Calculated properties

Within PBEsol ΔSCF on r2SCAN+rVV10 geometries, a surface Zr atom (bonded to 6 O, and to O of the adsorbate; 1.4 Å below the adsorbate-free surface's top heavy atom) beside adsorbed atomic O on clean m-ZrO<sub>2</sub>(-111) (coverage 0.75 per nm²) (remark: its lab check passed, but had no case like this; its calibration, in a metal, may not carry over; less sure for a transition metal in a compound) is found to have a core-level Zr 3d5/2 binding energy (from the vacuum level of the adsorbate-free surface, calibrated to one measured line) of 186.63 eV.